Crystal & System & Theory & Remark & Result \\
\hline
silanol-terminated SiO$_2$ (α-cristobalite, (101) face) with 4.9 single ≡Si–OH sites per nm² & Hf atom (in C6H17HfN2O; bonded to O and 2 N, and to 2 O of the surface) of the adsorbed product of the step O-Hf(NEtMe)3* + H2O → O-Hf(NEtMe)2(OH)* + HNEtMe (earlier: Hf(NEtMe)4 binds at O-H and loses NEtMe as HNEtMe), surface concentration Γ = 0.61 nm⁻² & r²SCAN+rVV10 & the product may have lower forms & bonded Hf–O distance 2.01 angstrom; minimum Hf–N bond length 2.01 angstrom; maximum Hf–N bond length 2.03 angstrom; shortest Hf(adsorbate)–O(surface) bond length 1.98 angstrom; max. Hf-O bond length (adsorbate-substrate) 2.56 angstrom; height h above the top non-H atom of the adsorbate-free slab 1.4 angstrom \\
amorphous InGaZnO4 of low density (4.75 g/cm³) & O atom (bonded to 1 In, 1 Ga and 1 Zn; 3.77 Å from the defect) at interstitial H (charge -1; as a hydroxyl; nearest metals In at 2.6 Å, Zn at 2.7 Å, In at 2.7 Å, Ga at 3.0 Å and Ga at 3.1 Å) & r2SCAN & such values missed their lab check; a learned potential made the glass; metals trap two of the electrons, and in HSE06 such forms are almost never as stable as charge +1 & electric quadrupole coupling constant C_Q of the O-17 nucleus 4.03 MHz; quadrupole asymmetry parameter η 0.54 \\